Simulation summary

TiRhCu intermetallic (space group C2/c), (010) biaxial strain, ε = +3% | PBEsol | lowest optical-branch frequency at the BZ center (negative for an imaginary mode) 46.23 cm^-1